First-principles data

At the r2SCAN+rVV10 level, Al2TeO6 (P-31m, no. 162) shows a total magnetic moment per atom of 0.00 μ_B/atom.

According to r²SCAN, ordered Cu2Se0.5S0.5 (C222_1, no. 20) has a volume of 15.5 Å^3/atom.

According to r²SCAN, germanium carbide (R-3m, no. 166) has a formation energy per atom of 0.51 eV/atom.

At the PBEsol level, CdNb2 (Fmmm, no. 69) shows an intrinsic resistivity at 300 K of 21.1 micro-ohm cm.